First-principles data

- trigonal Zr2Ti3NbN6 [P3m1], neutral antisite titanium on the niobium sublattice, simulation box of 48 atoms: DFT (r2SCAN) mean outward shift of the defect site's first shell of neighbours -0.058 Å
- hexagonal Nb3S4 [P6_3/m]: LAK theoretical band gap 0.00 eV; vs experiment: band gap = 0 eV (a metal, no gap)
- cubic UNi4Zn [F-43m]: DFT (LDA) density of states within about 0.4 eV of the Fermi level 1.314 states/eV per atom
- orthorhombic Au4In3Sb [Pmm2]: hybrid DFT (HSE06) formation energy -0.17 eV/atom